Simulation summary

Crystal & System & Theory & Remark & Result \\
\hline
amorphous indium-gallium oxide (2:1 In:Ga) & O atom (bonded to 3 In and 1 Ga; 2.60 Å from the defect) at an O vacancy holding two H (charge +2; as one H on metal and a hydroxyl; the missing O was bonded to 2 In and 2 Ga; nearest metals Ga at 1.9 Å, In at 2.2 Å, In at 2.3 Å, Ga at 3.3 Å and Ga at 3.5 Å) & r2SCAN meta-GGA & not checked against measurements; a learned potential made the glass; without the cell's charged background, about 0.2 eV higher per unit of positive charge; with the core hole its sign may differ & initial-state O 1s binding energy relative to the average for oxygen in the defect-free film 0.80 eV; initial-state contribution to the O 1s binding energy shift, referenced to the same atom with no defect present 0.69 eV \\
amorphous gallium-zinc oxide (5:1 Ga:Zn) & O atom (bonded to 2 Ga; 3.72 Å from the defect) at an O vacancy with one H 4.0 Å away (charge +1; as H on metal; the missing O was bonded to 3 Ga; the metals nearest to the vacant site are Ga at 1.7 Å, Ga at 2.1 Å, Ga at 2.4 Å, Ga at 3.0 Å and Ga at 3.4 Å) & r2SCAN meta-GGA & not checked against measurements; a learned potential made the glass; includes a lasting rearrangement of the glass; without the cell's charged background, about 0.2 eV higher per unit of positive charge; with the core hole its sign may differ & initial-state O 1s binding energy relative to the average for oxygen in the defect-free film -0.57 eV; initial-state contribution to the O 1s binding energy shift, referenced to the same atom with no defect present 0.01 eV \\
amorphous gallium-zinc oxide (1:5 Ga:Zn) & O atom (neighbours Zn at 1.88 Å (which has 3 O), Zn at 1.96 Å (4 O), Zn at 2.00 Å (4 O), Zn at 2.08 Å (4 O)), defect-free, quenched sample 4 & r2SCAN meta-GGA & not checked against measurements; a learned potential made the glass & initial-state O 1s binding energy relative to the average for oxygen in the defect-free film 0.29 eV \\
amorphous gallium-zinc oxide (1:2 Ga:Zn) & O atom (bonded to 1 Ga and 3 Zn; 3.89 Å from the defect) at an O vacancy (charge 0; the missing O was bonded to 1 Ga and 3 Zn; nearest metals Ga at 1.4 Å, Zn at 2.0 Å, Zn at 2.4 Å, Zn at 2.5 Å and Ga at 3.4 Å) & r2SCAN meta-GGA & not checked against measurements; a learned potential made the glass; includes a lasting rearrangement of the glass; with the core hole its sign may differ & initial-state O 1s binding energy relative to the average for oxygen in the defect-free film -0.12 eV; initial-state contribution to the O 1s binding energy shift, referenced to the same atom with no defect present -0.56 eV \\